Calculated properties

AlAs (aluminum arsenide) (space group F-43m), under uniaxial compression along [111], all other stress components relaxed by r2SCAN => length of the most stretched Al–As bond at 10% compressive strain 2.443 angstrom, length of the most stretched Al–As bond at 12% compressive strain 2.443 angstrom, length of the most stretched Al–As bond at 14% compressive strain 2.444 angstrom, length of the most stretched Al–As bond at 16% compressive strain 2.447 angstrom, length of the most stretched Al–As bond at 18% compressive strain 2.450 angstrom